mBEEF gives orthorhombic SrCaTi2O6 [Imm2] (remark: doubtful: the cell and its end members may not have kept one structure) an excess enthalpy over a mechanical mixture of Imma CaTiO3 and Imma SrTiO3 of 8.030 meV atom⁻¹.